| formula | case | theory | remark | spin moment change Δm_s of the FM slab on coating [μB per molecule] |
|---|---|---|---|---|
| adsorbate-free Ni(111) surface | ordered monolayer of the phosphonic acid C10H6F17O3P (R-PO(OH)2 → RPO3H* + ½ H2, R = 1H,1H,2H,2H-perfluorodecyl), 3.21 × 10¹⁴ molecules/cm², 1 per cell | r2SCAN+rVV10 on rev-vdW-DF2 geometries | not checked against measurements; uncertain by about 0.2 μB | 0.2 |
| adsorbate-free Co(0001) surface | ordered monolayer of the carboxylic acid C7HF5O2 (R-COOH → RCOO* + ½ H2, R = pentafluorophenyl), 3.81 × 10¹⁴ molecules/cm², 2 per cell | r2SCAN+rVV10 on rev-vdW-DF2 geometries | not checked against measurements; uncertain by about 0.2 μB | 0.3 |